First-principles data

Calculations on monoclinic AlIn3P2Sb2 (#8) with OFR2 yield an enthalpy of mixing ΔH_mix from the Cm end members Al2PSb and In2PSb of 4.894 meV/atom.